Simulation summary

DD-RSH-CAM+SOC predicts that Mg2Cd2HgTe5 (space group R3m) (at 1.5 GPa) has a computed lowest direct band-gap energy E_dir of 1.445 eV.